Simulation summary

We ran r²SCAN on monoclinic Mg2 Ni9 O13 (Cm, monoclinic) and found that its energy of formation is -1.4 eV/atom.
We ran HSE06 on hexagonal Au1 K1 Te1 (P63/mmc, hexagonal) and found that its theoretical band gap is 0.0 eV.